{"formula": "AlBaInPd2", "sg": "P4/nmm", "case": "(100) slab, 4.6 Å thick", "xc": "DFT-PBEsol", "remark": "doubtful", "density of states within about 0.2 eV of the Fermi level [states/eV per atom]": 0.522}
{"formula": "Al8Co4Sc", "sg": "I4/mmm", "case": "neutral scandium on the cobalt site, supercell size: 26 atoms, reference: pure elements", "xc": "SevenNet-l3i5 (machine-learned potential)", "formation energy [eV]": 2.4}